According to rev-vdW-DF2, the band of the umbrella of CH3 bonded to N (mixed with the antisymmetric deformation of CH3 bonded to N; 7 modes per cell) at the reacting site after the step Hf(NMe2)4 → Hf(NMe2)3* + NMe2* on Ru(0001), with a quarter layer of O in hcp hollows (2×2) (in-plane cell area of 1.0 nm²) (remark: such values missed their lab check in r2SCAN+rVV10; the product may have lower forms) has a harmonic vibrational frequency (intensity-weighted average) of 1391 cm-1.
At the PBEsol ΔSCF on r2SCAN+rVV10 geometries level, a surface Hf atom (bonded to 6 O, and to Cl of the adsorbate; 1.8 Å below the adsorbate-free surface's top heavy atom) beside intact adsorbed SiMe2Cl2 on hydroxylated m-HfO₂(1̄11) slab with 2.3 singly coordinated and 2.3 bridge-bonded OH groups per nm² of surface (θ = 0.76 nm⁻²) (remark: its lab check passed, but had no case like this; partly dissociated, with a bond stretched by over 18%; at best metastable, as a reacted form is lower; less sure for a transition metal in a compound) shows a binding energy offset of the hafnium 4f7/2 photoemission peak from the substrate's own peak of 0.07 eV.
According to LDA, perovskite BaZrO3 ((111) film at 0% biaxial strain, space group C2/c, pseudocubic axes a ≤ b ≤ c) (remark: the same calculation in r2SCAN+rVV10 missed its lab check; its symmetry isn't settled; r2SCAN+rVV10 missed a lab check of how strain shifts anatase's soft mode) has a fractional soft-mode contribution to ε_ion along a of 0.55 and a soft-mode fraction of the ionic dielectric constant along b of 0.55.
At the ωB97M-V/SMD//B3LYP-D4 with no outer waters level, the aqueous conversion of [MoO(C3H2O4)(H2O)3] (distorted octahedral, singlet, ligand bound by 2 carboxyl O) to [Mo(C3H2O4)(OH)2(H2O)2] (octahedral, triplet, ligand bound by 2 carboxyl O) (balanced by liquid water; ligand, in any protonation state: malonate) (remark: not checked against measurements) shows a standard-state Gibbs free energy change (25 °C) of 9.5 kJ/mol.
According to HSE06 on r2SCAN geometries, an O atom (bonded to 3 Ga at 1.89 to 1.94 Å) in amorphous Ga-Zn oxide (Ga:Zn = 1:1) (defect-free, quenched sample 8) (remark: such values missed their lab check; a learned potential made the glass) has a nuclear quadrupole coupling constant C_Q of ¹⁷O of 6.44 MHz.
According to r2SCAN, As substituting for In at the In core of a 30° Shockley partial in InP [#216] (Burgers vector 1/6⟨112⟩, line along ⟨110⟩, glide plane (111), core structure: glide set, with its core atoms paired along the line, one defect per 16.7 Å of line) has a distance between arsenic and its closest atom in the bulk, charge +1 of 2.47 angstrom, a Löwdin partial charge of As in the bulk for the +1 charge state of 0.35 e and a m_Hirshfeld(As) in the bulk, q = +1 of 0.09 Bohr magnetons.
At the r2SCAN+rVV10 level, the reaction O-W(NtBu)2(NMe2)* + OH → O-W(NtBu)2(OH)* + NMe2 (ligand's substitution by a radical; following O-H* + W(NtBu)2(NMe2)2 → O-W(NtBu)2(NMe2)* + HNMe2; the grafted W is bonded to one O of the surface) on α-cristobalite SiO2(101) with 4.9 single silanols per nm² (1.63 nm² cell) shows a d(W–O) at the TS (bond formed) of 1.92 angstrom, a R(W-N) in the transition-state geometry, bond broken of 3.14 angstrom and a νi(TS), lower bound of 95 cm-1.
At the HSE06 level, V_{B}-Mg_{B} in BN [#216] (lowest-energy state along the hop path) (remark: the pair may not be bound; not checked against measurements) shows a lowest eigenvalue of the elastic dipole tensor in charge state -4, with the Fermi level at the VBM (positive for lattice expansion) of 36.0 eV, an elastic dipole tensor, middle principal component, q = -4, EF at VBM, positive if the defect expands the lattice of 37.2 eV and a largest elastic dipole eigenvalue at charge -4, Fermi energy at the valence-band maximum (positive if the lattice expands) of 37.8 eV.
According to transition-state theory on PBEsol with r2SCAN+rVV10's prefactor, a single Na adatom on Mo(110) (remark: the same calculation in r2SCAN+rVV10 missed its lab check on barriers; only a scale, as the barrier is under 3 kT) has a single-path hopping rate in the most favorable direction at 25 °C of 2.4e+11 s⁻¹, a single-path hopping rate in the most favorable direction at 100 °C of 3.3e+11 s⁻¹, a single-path hopping rate in the most favorable direction at 250 °C of 4.7e+11 s⁻¹ and a single-path hopping rate in the most favorable direction at 400 °C of 5.8e+11 s⁻¹.
At the DD-PBE0 on HSE06 geometries level, C on O's site next to Ge on Al's site in α-Al2O3 [R-3c] (charge +1, spin 1, about C1 symmetry) shows an integrated spin density summed over all Al sites of 0.16 electrons, an integrated spin density summed over all C sites of 1.46 electrons, an integrated spin density summed over all Ge sites of 0.01 electrons and an integrated spin density summed over all O sites of 0.37 electrons.
According to LC-ωPBE-D3(BJ)/SMD//B3LYP-D4, the aqueous cleavage of the Sn-O bond of SnF3-OSi(OH)3 (a cluster model of a silicate of Sn) by HCl (3 further explicit waters, etchant at 1 mol/L, its parts already together, a path on which the metal first binds the new group) (remark: this method missed its lab check; includes the metal's uptake of water; the metal may hold too few waters; forms with a further bridge, which can be much lower, were left out) has a ΔG(separated reactants → product complex) at 25 °C of -130.0 kJ/mol.
According to rev-vdW-DF2, the rhodium (100) surface with adsorbed SiF (in-plane cell area 1.16 nm²) has a mean formation energy per adsorbate at 13.8 per nm², referenced to HF(g), SiH₄(g) and H₂(g) of -3.01 eV.
At the HSE06 level, In-on-Hf substitutional defect near the amorphous HfO₂/amorphous InGaZnO₄ heterointerface (z = 0.4 Å into a-HfO₂ (z = 0 at interface 1), bonding neighbors: 6 O) (remark: one site in one model; includes a wider rearrangement of the stack; involves a charge at which the stack's own anions bond to each other; not converged with the cell's size; this method missed its lab check; includes rebonding) shows a mass-weighted structural difference between the equilibrium geometries in charge states +1 and -1 of 22.3 amu^½ Å.
At the PBEsol on r2SCAN geometries level, a K_{Al} center in Ti₂AlC [#194] (remark: not checked against measurements) shows a defect formation energy of dissolved K, chemical potentials fixed by bulk K and bulk Al of 4.13 eV.
At the DD-r2SCAN level, Zn_{Ga}-Ca_{Ga} in beta-Ga₂O₃ [#12] (ground-state structure at each charge state q) (remark: the pair may not be bound; not checked against measurements) shows a lowest eigenvalue of the elastic dipole tensor in charge state -2, with the Fermi level at the VBM (positive for lattice expansion) of 16.9 eV, an elastic dipole tensor, middle principal component, q = -2, EF at VBM, positive if the defect expands the lattice of 19.3 eV and a largest elastic dipole eigenvalue at charge -2, Fermi energy at the valence-band maximum (positive if the lattice expands) of 23.3 eV.
According to r2SCAN+rVV10, Ag_5 cluster on β-Si₃N₄(101̄0) with 4.5 NH₂ and 4.5 NH groups per nm² (non-reacted adsorption configuration) (remark: this method missed its lab check) has a relative energy of the upright or heaped isomer with respect to the flat-lying isomer of -0.07 eV.